| compound | symmetry | system | experiment | functional | remark | result |
|---|---|---|---|---|---|---|
| WMoNbZr3N6 | Cm | - | - | LAK | - | density of states within about 0.4 eV of the Fermi level 0.269 states/eV per atom |
| chalcopyrite ZnGeP$_2$ | I$\bar{4}$2d | neutral vacant P site (Va$_\text{P}$), 32-atom supercell | undoped ZnGeP2 (chalcopyrite, I-42d): band gap = 2.2 eV (298 K) | BLYP | doubtful: the moment doesn't fit the electron count, so bands are partly filled on this k-mesh | computed widest gap near the Fermi level 0.760 eV; computed gap between filled and empty levels 0.000 eV |